Computed values

When an In atom (neighbours O at 2.07, 2.08, 2.15, 2.18 and 2.36 Å; nearest metal Zn at 3.04 Å; 2.5 Å from the defect) at an O vacancy (charge +1; the missing O was bonded to 2 In and 1 Zn; nearest metals In at 2.0 Å, In at 2.5 Å, Zn at 2.7 Å, Ga at 3.3 Å and In at 3.6 Å) in reduced-density amorphous InGaZnO4 (ρ = 4.75 g cm⁻³) is calculated with LAK on r²SCAN geometries (remark: a learned potential made the glass; this form is never the stable one in HSE06), the net s spin on the atom (in its PAW sphere) is -0.001 electrons, the net p spin on the atom (in its PAW sphere) is -0.002 electrons and the net d spin on the atom (in its PAW sphere) is 0.002 electrons.